DFT results

## monoclinic Ba1 Cl3 S3 Sr2 Tl3 (Cm, No. 8), biaxially strained by +1% in the (001) plane
PET-OMAD-S (machine-learned potential) results
volume per atom: 31.2 Å³ per atom

## SrIr2O6 (P-31m)
vdW-DF2 results
total magnetic moment per atom: 0.16 μ_B/atom